ωB97M-V/SMD//B3LYP-D4 predicts that the intermediate in the aqueous cleavage of the Si-C bond of Si(OH)F2-CH3 (a cluster model of a low-k organosilicate) by F⁻ (3 further explicit waters, etchant at 1 mol/L, associative path; at this point: adduct) has a Wiberg index of the scissile Si–C bond to the leaving group of 0.78, an intrinsic atomic orbital (IAO) charge on the Si center of 1.90 e and a q_IAO(leaving C) of -0.93 e.
ωB97M-V/SMD//B3LYP-D4 gives the first transition state in the aqueous cleavage of the Si-C bond of Si(OH)3-CH2SiH3 (a cluster model of SiC or SiCO) by H3PO4 (3 further explicit waters, etchant at 1 mol/L, dissociative path; at this point: H transfer) a Wiberg index of the scissile Si–C bond to the leaving group of 0.52, an intrinsic atomic orbital (IAO) charge on the Si center of 1.91 e and a q_IAO(leaving C) of -1.12 e.
ωB97M-V/SMD//B3LYP-D4 gives the second transition state in the aqueous cleavage of the Si-C bond of Si(OH)3-CH(SiH3)2 (a cluster model of SiC or SiCO) by F⁻ (3 further explicit waters, etchant at 1 mol/L, associative path; at this point: Si-C breaks and H transfer) a Wiberg index of the scissile Si–C bond to the leaving group of 0.13, an intrinsic atomic orbital (IAO) charge on the Si center of 1.95 e and a q_IAO(leaving C) of -1.38 e.
ωB97M-V/SMD//B3LYP-D4 predicts that the second transition state in the aqueous oxidation of the Si-C bond of SiF3-CH3 (a cluster model of a low-k organosilicate) by HO2⁻ (3 further explicit waters, etchant at 1 mol/L, multistep oxidation; at this point: Si-O forms, C-O forms, Si-C breaks, O-O breaks and H transfer) (remark: probably too high, as this functional overestimates saddles with a long O-O bond) has a Wiberg index of the scissile Si–C bond to the leaving group of 0.39, an intrinsic atomic orbital (IAO) charge on the Si center of 2.00 e and a q_IAO(leaving C) of -0.71 e.
ωB97M-V/SMD//B3LYP-D4 gives the first intermediate in the aqueous cleavage of the Si-C bond of Si(OH)3-C≡CH (a cluster model of a low-k film, as made or after a plasma) by F⁻ (3 further explicit waters, etchant at 1 mol/L, associative path; at this point: adduct) a Wiberg index of the scissile Si–C bond to the leaving group of 0.64, an intrinsic atomic orbital (IAO) charge on the Si center of 1.81 e, a q_IAO(leaving C) of -0.42 e and a Wiberg bond order of the new Si–F bond of 0.46.
ωB97M-V/SMD//B3LYP-D4 gives the intermediate in the aqueous cleavage of the Si-C bond of Si(OH)3-CH(SiH3)2 (a cluster model of SiC or SiCO) by OH⁻ (3 further explicit waters, etchant at 1 mol/L, associative path; at this point: adduct) a Wiberg index of the scissile Si–C bond to the leaving group of 0.68, an intrinsic atomic orbital (IAO) charge on the Si center of 1.77 e and a q_IAO(leaving C) of -1.29 e.
ωB97M-V/SMD//B3LYP-D4 gives the first transition state in the aqueous cleavage of the Si-C bond of Si(NH2)3-CH2SiH3 (a cluster model of SiCN) by OH⁻ (3 further explicit waters, etchant at 1 mol/L, associative path; at this point: Si-O forms) a Wiberg index of the scissile Si–C bond to the leaving group of 0.73, an intrinsic atomic orbital (IAO) charge on the Si center of 1.64 e, a q_IAO(leaving C) of -1.09 e and a WBI of the forming Si–O bond of 0.20.
ωB97M-V/SMD//B3LYP-D4 predicts that the first transition state in the aqueous cleavage of the Si-C bond of Si(OH)3-CH(SiH3)2 (a cluster model of SiC or SiCO) by acid hydrolysis with H3O⁺ (3 further explicit waters, etchant at 1 mol/L, dissociative path; at this point: H transfer) has a Wiberg index of the scissile Si–C bond to the leaving group of 0.52, an intrinsic atomic orbital (IAO) charge on the Si center of 1.89 e and a q_IAO(leaving C) of -1.29 e.
ωB97M-V/SMD//B3LYP-D4 gives the intermediate in the aqueous oxidation of the Si-C bond of Si(OH)3-CH2SiH3 (a cluster model of SiC or SiCO) by H2SO5 (3 further explicit waters, etchant at 1 mol/L, its parts already together, multistep oxidation; at this point: adduct) a Wiberg index of the scissile Si–C bond to the leaving group of 0.76, an intrinsic atomic orbital (IAO) charge on the Si center of 1.78 e and a q_IAO(leaving C) of -1.12 e.
ωB97M-V/SMD//B3LYP-D4 predicts that the first transition state in the aqueous cleavage of the Si-C bond of SiF-CH2 at a corner of the cage Si4(CH2)6, whose other corners bear H (a cluster model of SiC) by HF (3 further explicit waters, etchant at 1 mol/L, associative path; at this point: Si-F forms and 2 H transfers) (remark: a structure keeps a stray imaginary mode) has a Wiberg index of the scissile Si–C bond to the leaving group of 0.68, an intrinsic atomic orbital (IAO) charge on the Si center of 1.63 e, a q_IAO(leaving C) of -1.10 e and a WBI of the forming Si–F bond of 0.42.
ωB97M-V/SMD//B3LYP-D4 predicts that the intermediate in the aqueous cleavage of the Si-C bond of Si(OH)2F-CH3 (a cluster model of a low-k organosilicate) by F⁻ (3 further explicit waters, etchant at 1 mol/L, associative path; at this point: adduct) has a Wiberg index of the scissile Si–C bond to the leaving group of 0.76, an intrinsic atomic orbital (IAO) charge on the Si center of 1.86 e and a q_IAO(leaving C) of -0.94 e.
ωB97M-V/SMD//B3LYP-D4 predicts that the second transition state in the aqueous cleavage of the Si-C bond of Si(OSiH3)2(OH)-CH3 (a cluster model of a low-k organosilicate) by HF2⁻ (3 further explicit waters, etchant at 1 mol/L, associative path; at this point: Si-C breaks and H transfer) has a Wiberg index of the scissile Si–C bond to the leaving group of 0.43, an intrinsic atomic orbital (IAO) charge on the Si center of 1.87 e and a q_IAO(leaving C) of -0.86 e.
ωB97M-V/SMD//B3LYP-D4 gives the third transition state in the aqueous cleavage of the Si-C bond of SiF3-CH2SiH3 (a cluster model of SiC or SiCO) by HF2⁻ (3 further explicit waters, etchant at 1 mol/L, associative path; at this point: Si-C breaks and 3 H transfers) a Wiberg index of the scissile Si–C bond to the leaving group of 0.36, an intrinsic atomic orbital (IAO) charge on the Si center of 1.99 e and a q_IAO(leaving C) of -1.14 e.
ωB97M-V/SMD//B3LYP-D4 predicts that the third intermediate in the aqueous cleavage of the Si-C bond of Si(OH)F2-CH2SiH3 (a cluster model of SiC or SiCO) by HF2⁻ (3 further explicit waters, etchant at 1 mol/L, associative path; at this point: adduct) has a Wiberg index of the scissile Si–C bond to the leaving group of 0.70, an intrinsic atomic orbital (IAO) charge on the Si center of 1.89 e and a q_IAO(leaving C) of -1.11 e.
ωB97M-V/SMD//B3LYP-D4 gives the second transition state in the aqueous cleavage of the Si-C bond of Si(OH)F2-CH2SiH3 (a cluster model of SiC or SiCO) by HF (3 further explicit waters, etchant at 1 mol/L, associative path; at this point: Si-C breaks and H transfer) a Wiberg index of the scissile Si–C bond to the leaving group of 0.47, an intrinsic atomic orbital (IAO) charge on the Si center of 1.97 e and a q_IAO(leaving C) of -1.10 e.
ωB97M-V/SMD//B3LYP-D4 predicts that the third transition state in the aqueous cleavage of the Si-C bond of Si(CH2SiH3)2F-CH2SiH3 (a cluster model of SiC or SiCO) by water (3 further explicit waters, in pure water, associative path; at this point: Si-C breaks and 2 H transfers) has a Wiberg index of the scissile Si–C bond to the leaving group of 0.18, an intrinsic atomic orbital (IAO) charge on the Si center of 1.71 e and a q_IAO(leaving C) of -1.20 e.